Simulation summary

formula	space group	method	result
Ti4CuSnC2	P-6m2	DFT (r2SCAN)	Sn 5p orbital occupancy per atom 2.9; C 2p orbital occupancy per atom 3.4; DOS-weighted average of E − E_F over occupied C 2p states -3.57 eV
PdIn6Bi2	P-62m	r2SCAN+rVV10	Pd 4d orbital occupancy per atom 9.3; DOS-weighted average of E − E_F over occupied Pd 4d states -3.52 eV; In 5s orbital occupancy per atom 1.3; DOS-weighted average of E − E_F over occupied In 5s states -4.74 eV; In 5p orbital occupancy per atom 1.7; Bi 6s orbital occupancy per atom 1.7
chromium gallium carbide (Cr2GaC)	P63/mmc	DFT (r2SCAN)	Cr 3d orbital occupancy per atom 5.0; DOS-weighted average of E − E_F over occupied Cr 3d states -2.65 eV; Ga 4s orbital occupancy per atom 1.1; DOS-weighted average of E − E_F over occupied Ga 4s states -6.50 eV; Ga 4p orbital occupancy per atom 2.2; DOS-weighted average of E − E_F over occupied Ga 4p states -3.49 eV
C2H9Cl2N5	P21/c	r2SCAN+rVV10	Cl 3p orbital occupancy per atom 5.7; mean energy of the filled chlorine 3p states measured from the valence band edge -0.61 eV